MnTe (manganese telluride) (space group Cmc2<sub>1</sub>), +1.2% (100) biaxial strain / HSE06 hybrid DFT / maximum phonon frequency at Γ (simulation cell) 185.6 1/cm / largest atomic spin magnetic moment 4.628 Bohr magnetons / elastic strain energy 1.616 meV per atom / average in-plane normal stress (+ tensile, − compressive) 0.667 GPa [experiment: unstrained MnTe (NiAs type, P63/mmc): ordered moment = 5 μB (for Mn)]